DFT results

Compound	Space group	Case	Theory	Remark	Integrated spin magnetization in the atom's Voronoi volume [electrons]
4H-SiC	-	pair made of oxygen replacing carbon and antisite silicon on the carbon sublattice, 4H polytype, charge +1, spin 1/2, on the hexagonal site of C and the quasi-cubic site of C, about Cs symmetry, nucleus: Si with 3 C at 1.87 Å, with the most spin	DD-PBE0 on HSE06 geometries	this charge is never the stable one	0.459
ordered Hf0.5Zr0.5O2	Pc, monoclinic	pair made of fluorine replacing oxygen and nitrogen replacing oxygen, polar orthorhombic phase, Hf and Zr in alternate (001) planes, charge -1, spin 1/2, on the O site with 1 Hf and 2 Zr at a mean 2.11 Å and the O site with 2 Hf and 2 Zr at a mean 2.19 Å, about C1 symmetry, nucleus: Hf with 7 O at 2.06 to 2.23 Å, 3.38 Å from the atom with the most spin	PBEsol on HSE06 geometries	-	0.026